ThCN (C2/m); HSE; calculated minimum direct band gap 2.91 eV; calculated band gap including spin-orbit coupling 2.29 eV
Ti₂Te₃S (#164), (0001)-oriented surface; r²SCAN+rVV10; E_vac − E_F 5.16 eV
Hf₃AsN₃ (#162); HSE; calculated bandgap energy 0.00 eV
SrLaPt6P2 (P2/m); r²SCAN; formation energy -1.05 eV atom⁻¹
CuHg2AlSe4 (I-4); HSE; calculated bandgap energy 0.88 eV
TiTaCr₂C₃ (#8); GGA-PBEsol; formation energy -0.54 eV atom⁻¹
digallium trisulfide (#165); r²SCAN+rVV10; elastic shear modulus 14 GPa; modulus of elasticity in tension 35 GPa
CdZnTe₂ (#160); r²SCAN+rVV10; formation energy -0.50 eV atom⁻¹
Ta₁₁Ru₆Hg₂ (#139); GGA-PBEsol; ρ_calc 15.75 g/cm3; E_compound − E_competing phases 43 meV atom⁻¹; electronic density of states at the Fermi level N(E_F) 0.34 per eV per atom
CoPt₂Sn₃ (#194); r²SCAN; bulk modulus B 127 GPa
Li₂CaLuMgAlN₄ (#14); r²SCAN; bulk modulus B 134 GPa
SrZn₂ (#74); r²SCAN; net spin moment 0.00 μB/atom